Simulation summary

Calculations on AgGa3As2Se2 (P-4m2, tetragonal) with HSE06 yield a minimum vertical separation between the two lowest conduction bands near the CBM (HSE06, up to 5 eV) of 1.02 eV. Calculations on Zn2GeS4 (I-4, tetragonal) with HSE06 yield a minimum vertical separation between the two lowest conduction bands near the CBM (HSE06, up to 5 eV) of 0.82 eV and a larger of the average electron and hole effective masses in HSE06 of 0.893 m_0. With HSE06, we obtain for defect chalcopyrite CdAl2Te4 (carriers: electrons) a minimum vertical separation between the two lowest conduction bands near the CBM (HSE06, up to 5 eV) of 0.35 eV. With HSE06, we obtain for Os2Ge3 (P-4c2) a minimum vertical separation between the two lowest conduction bands near the CBM (HSE06, up to 5 eV) of 0.13 eV. With HSE06, we obtain for Ag3VO4 (C2/c, monoclinic) a minimum vertical separation between the two lowest conduction bands near the CBM (HSE06, up to 5 eV) of 0.87 eV and a larger of the average electron and hole effective masses in HSE06 of 1.54 m_0. With HSE06, we obtain for TlSe-type TlInS2 a minimum vertical separation between the two lowest conduction bands near the CBM (HSE06, up to 5 eV) of 1.82 eV. Calculations on AgInSnS4 (P4_122, tetragonal) (carriers: both) with HSE06 yield a minimum vertical separation between the two lowest conduction bands near the CBM (HSE06, up to 5 eV) of 0.39 eV, a smallest principal hole effective mass (HSE06) of 0.87 m_0, a HSE06 hole effective mass along the heaviest direction of 0.91 m_0, an assured hole DOS mass mdh calculated with the HSE06 hybrid functional of 2.08 m_0, a Nv*K* for holes (HSE06) of 10.1 and an assured Nv*K* for holes (HSE06) of 4.0. With HSE06, we obtain for NbMo2O6 (P4_2/mnm, tetragonal) (remark: without spin-orbit coupling) a minimum vertical separation between the two lowest conduction bands near the CBM (HSE06, up to 5 eV) of 0.50 eV. Calculations on MgGa2SnAs4 (I-42m, tetragonal) (carriers: electrons) with HSE06 yield a minimum vertical separation between the two lowest conduction bands near the CBM (HSE06, up to 5 eV) of 0.82 eV. With HSE06, we obtain for beta-Ga2Se3 a minimum vertical separation between the two lowest conduction bands near the CBM (HSE06, up to 5 eV) of 0.48 eV. With HSE06, we obtain for CuGa2AsSe2 (I-4m2, tetragonal) a minimum vertical separation between the two lowest conduction bands near the CBM (HSE06, up to 5 eV) of 1.52 eV. With HSE06, we obtain for betaII-Li3VO4 (carriers: both) a minimum vertical separation between the two lowest conduction bands near the CBM (HSE06, up to 5 eV) of 0.00 eV, a smallest principal hole effective mass (HSE06) of 4.13 m_0, a HSE06 hole effective mass along the heaviest direction of 5.06 m_0, an assured hole DOS mass mdh calculated with the HSE06 hybrid functional of 2.90 m_0, a Nv*K* for holes (HSE06) of 1.3 and an assured Nv*K* for holes (HSE06) of 1.0.